Computed values

1. zircon-type HfSiO4, Mo dopant on a Hf site (Mo_Hf): hybrid DFT (HSE06) (remark: less sure for a partly filled d or f shell; the carriers may be the host's own; a charge may not be stable; the host's gap may be too narrow) (-/4-) charge transition level above the VBM 6.70 eV, (-/4-) charge transition level below the CBM 0.52 eV
2. pair of neutral Rb and Pd atoms in vacuum, lowest electronic state found, relative to the separate atoms: scalar-relativistic LDA (remark: not checked against measurements) V(r = 0.3 Å) 10214.6 eV, V(r = 0.35 Å) 6912.6 eV, V(r = 0.4 Å) 4911.3 eV, V(r = 0.45 Å) 3456.9 eV, V(r = 0.5 Å) 2480.7 eV, V(r = 0.6 Å) 1388.4 eV
3. Mo (Im-3m), randomly placed interstitial H atoms, 12.0 per 100 lattice sites: r²SCAN on PBEsol geometries g(EF), electronic density of states per atom at the Fermi level 0.63 states/(eV atom)
4. NiSi (Pnma), diffusion of interstitial Mg, axes b < a < c: DFT (r2SCAN) net Bader charge of the Mg atom in the transition state 1.59 e, m_Mg at the TS 0.0 Bohr magnetons, relaxation volume ΔV_rel at the transition state 21.2 Å^3, d_min(Mg-Ni) at the TS 2.29 Å, d_min(Mg-Si) at the TS 2.41 Å
5. Zr(NEtMe)4 adsorbed on amorphous Si3N4 with 4.3 NH2 and 4.3 NH per nm², coverage 0.43 per nm², intact: r²SCAN+rVV10 (remark: one small patch, and a learned potential made the glass; the surface is metastable, as it has a lower form; a bond of the surface opens) distortion energy of the surface on adsorption 2.65 eV, adsorbate distortion energy 1.47 eV, interaction energy of the deformed adsorbate and surface -5.86 eV, non-local van der Waals contribution to the adsorption energy -0.90 eV
6. reaction TiCl4(g) + 3/2 [AlCl3]2(g) + 13/2 H2(g) → Al3Ti(s) + 13 HCl(g): r²SCAN+rVV10//rev-vdW-DF2 (remark: this method missed its lab check, putting depositions too far uphill) reaction energy from total electronic energies 14.80 eV, reaction free energy at 200 °C with each gas at 1 bar 11.98 eV, reaction free energy at 300 °C with each gas at 1 bar 11.39 eV, reaction free energy at 400 °C with each gas at 1 bar 10.82 eV
7. W(CO)2⁻ formation through loss of neutral CO in DEA to gaseous W(CO)3: PBE0-D3(BJ)//ωB97X-D3(BJ) (remark: not checked against measurements) thermochemical onset at 0 K 1.38 eV
8. H interstitial near the interface of pseudomorphic Al0.25Ga0.75N with GaN(0001), 5.2 Å into the Al0.25Ga0.75N from interface 2, the N face, (000-1), of GaN against Al0.25Ga0.75N, bonded to 1 Ga + 1 N at charge +1, bonded to 3 Ga at charge -1: hybrid DFT (HSE06) (remark: one site in one model; a metastable level; this method missed its lab check; includes rebonding) optical (vertical) defect level for charge 0 → -1, referenced to the valence band edge of GaN 3.04 eV, E_relax after vertical transition (0 → -1) 1.16 eV, optical (vertical) defect level for charge -1 → 0, referenced to the valence band edge of GaN 0.94 eV, E_relax after vertical transition (-1 → 0) 0.94 eV, ΔQ between the relaxed geometries of charge states 0 and -1 4.0 amu^½ Å
9. bare (110) face of NiAl, surface Al atom (bonded to 6 Ni and 3 Al, and to Cl and P of the adsorbate; level with the adsorbate-free surface's top heavy atom) beside reacted PCl3 (split into P (on Al and Ni) and 3 × Cl (on Al and Ni)), coverage 1.08 per nm²: PBEsol ΔSCF on r²SCAN+rVV10 geometries (remark: its lab check passed, but had no case like this; other products may be lower) Al 2p3/2 core-level shift with respect to the substrate line 0.67 eV
10. CH4 on OH/H-terminated Ge(100)-(2×1), one of each per dimer, with the OH groups all on one side of the dimer row, coverage 0.78 per nm², intact: ωB97M-V//r²SCAN+rVV10 (remark: not checked against measurements) energy of adsorption, negative when adsorption is favorable -0.15 eV
11. polar orthorhombic (space group No. 29) ZrO2 with Sc on 6.25% of cation sites, compensating V_O on 1.56% and uncompensated V_O on 3.12% of O sites, stress-free, one quasi-random Zr30Sc2O61 cell: r²SCAN+rVV10 effective number of nearest neighbors of Sc 6.2, average bond distance of Sc to its bonded neighbors 2.136 Å, effective number of nearest neighbors of Zr 6.4, average bond distance of Zr to its bonded neighbors 2.139 Å, effective number of nearest neighbors of O 3.4, average bond distance of O to its bonded neighbors 2.139 Å
12. 0.25 ML O(hcp)/Ru(0001)-(2×2), C atom (in C3H9AlN; bonded to 3 H and N; one of 3 alike) of reacted AlH3(NMe3) (split into C3H11AlN (on O and Ru) and H (on Ru)), coverage 0.99 per nm²: r²SCAN ΔSCF on r²SCAN+rVV10 geometries (remark: not checked against measurements; other products may be lower; the hole is probably overscreened in this small cell) core-level C 1s binding-energy shift (relative to C bonded to 3 H and N in gaseous AlH3(NMe3), after adding the adsorbate-free surface's work function) 0.34 eV, final-state (screening) part of the C 1s shift (relative to C bonded to 3 H and N in gaseous AlH3(NMe3), after adding the adsorbate-free surface's work function) -1.28 eV